## ordered Hf0.75Ti0.25Se2, sheet
rVV10 results
conduction band minimum below the vacuum level: 5.3 eV

## Mg4Eu3Sr in P4/mmm
HISS results
atomic volume: 36 Å3/atom

## AlInSi2Te6 in P312
mBJ results
remark: doubtful
hole conductivity effective mass (directional harmonic mean): 0.637 m_0

## NbLi3S3Se in R3m
DD-PBE0 results
calculated electronic band gap: 4.9 eV

## Ba3As2Bi in P-62m
r2SCAN meta-GGA results
density ρ: 5.386 g/cm³
mean nearest-neighbour distance: 3.069 Å
a: 9.034 Å
cell length c: 6.725 Å
average distance from the Bi site to the atoms in its nearest-neighbour shell: 2.980 Å

## FeNi3S4 in I-42m
DFT (PBEsol) results
density of states within about 0.2 eV of the Fermi energy: 0.905 states/eV per atom

## Nb2Ti2Si3 in R-3m
DFT (PBEsol) results
atomic volume: 17 Å3/atom

## PbB2SnO6 in R-3
r2SCAN meta-GGA results
atomic volume: 12 Å3/atom

## Fe5Pb2Ge in I4/mmm
r2SCAN meta-GGA results
calculated electronic band gap: 0.0 eV

## AgLiF2 in Pmma
vdW-DF3-opt2 results
calculated electronic band gap: 0.3 eV

## K5HF4 in R-3m
DFT (PBEsol) results
formation enthalpy: -2.2 eV per atom

## α-SnS in Pnma, +1.6% biaxial strain in the (001) plane
LAK results
calculated smallest valence-to-conduction band gap at the same k-point: 1.792 eV
experiment: unstrained SnS (orthorhombic, Pnma): smallest direct gap = 1.3 eV (bulk)

## Cu3YLa2O6 in C2/m
DFT (PBEsol) results
remark: doubtful
hole conductivity effective mass (directional harmonic mean): 1.934 m_0

## MgLi2SiS2Te2 in C2
DFT-LDA results
calculated smallest valence-to-conduction band gap at the same k-point: 2.115 eV

## SnPbSe3 in P4/mbm
DFT (PBEsol) results
formation enthalpy: -0.2 eV per atom

## Zr3NbTa6Si8 in P1
MACE-MPA-0 (machine-learned potential) results
formation enthalpy: -0.7 eV per atom